According to r2SCAN+rVV10, bare Mo(211) following nitrogen adsorption, 8.3 × 10¹⁴ cm⁻² N added (0.97 nm² cell) (remark: a rebuilt layer, which a real surface needn't reach; r2SCAN+rVV10's magnetism here may be an artefact) has a number of broken back bonds per cell of 3.